HSE06 predicts that ilmenite-type MnSnO₃ (+3% biaxial strain in the (0001) plane) has a largest single-site spin moment (m_max) of 4.582 Bohr magnetons.